Computed values

| formula | space group | theory | incompressibility [GPa] |
|---|---|---|---|
| Mg4SnSe4Te | R3m | PET-OMat-S (machine-learned potential) | 54 |